Calculated properties

- ZrSSe [P63mc], Bi substituting for S, 1 in 8: HSE06+D3(BJ) (remark: doubtful) net spin magnetic moment per cell 0.000 μB, maximum local spin moment 0.000 μB
- NaGaBr4 [Pnma], Se substituting for Br (site 1 of 3), 1 in 16: r2SCAN+D3(BJ)-ATM net spin magnetic moment per cell 1 μB, maximum local spin moment 0.540 μB
- K2H2FeOF5 [C2/c, monoclinic], K-site Cs, 1 in 8: PBEsol net spin magnetic moment per cell 20 μB, maximum local spin moment 4.013 μB
- clinoenstatite-type MgGeO3, Mg-site Au (site 2 of 2), 12.5% Au: BLYP net spin magnetic moment per cell 1 μB, maximum local spin moment 0.511 μB
- 21R-SiC, C-site S (site 6 of 7), 4.76% S: r2SCAN (remark: doubtful) net spin magnetic moment per cell 0.249 μB, maximum local spin moment 0.022 μB
- tetragonal antiperovskite Li2HOCl, neutral vacant H site, 40-atom cell: r2SCAN+D3(BJ) net spin magnetic moment per cell 1 μB, maximum local spin moment 0.821 μB
- FrNa2P [Pmmn], C substituting for P, 1 in 8: r2SCAN+rVV10 net spin magnetic moment per cell 1.074 μB, maximum local spin moment 0.744 μB
- CsCuZrSe3 [Cmcm, orthorhombic], Se-site Br (6-fold site), 1 in 18: PBEsol (remark: doubtful) net spin magnetic moment per cell 0.310 μB, maximum local spin moment 0.061 μB
- ScCrS3 [R-3], Ca substituting for Sc, 1 in 6: r2SCAN net spin magnetic moment per cell 17 μB, maximum local spin moment 2.873 μB
- SrBiO3 [R3, rhombohedral], neutral vacant Sr site (site 2 of 2), 30-atom cell: optB88-vdW (remark: doubtful: the moment doesn't fit the electron count, so bands are partly filled on this k-mesh) net spin magnetic moment per cell 0.863 μB, maximum local spin moment 0.138 μB
- La2TeH4 [R-3m, rhombohedral], Te-site P, 25% P: SCAN+rVV10 net spin magnetic moment per cell 1 μB, maximum local spin moment 0.296 μB
- SnSb2Te4 [R-3m, rhombohedral], Sb-site vanadium, 1 in 8: r2SCAN (remark: doubtful: the moment doesn't fit the electron count, so bands are partly filled on this k-mesh) net spin magnetic moment per cell 2.104 μB, maximum local spin moment 2.541 μB
- wolframite-type MgMoO4, Mo-site Na, 1 in 4: r2SCAN+rVV10 net spin magnetic moment per cell 3 μB, maximum local spin moment 0.822 μB
- ordered InAs0.75Sb0.25 [P-4m2, tetragonal], As-site Sn (site 2 of 2), 1 in 12: r2SCAN+D3(BJ) (remark: doubtful) net spin magnetic moment per cell 0.455 μB, maximum local spin moment 0.082 μB
- RbTaSBr4 [C2], neutral Br vacancy (3-fold site), 28-atom cell: r2SCAN+D3(BJ) net spin magnetic moment per cell 1 μB, maximum local spin moment 0.372 μB
- LiLuS2 [R-3m], As substituting for S, 1 in 14: r2SCAN net spin magnetic moment per cell 1 μB, maximum local spin moment 0.472 μB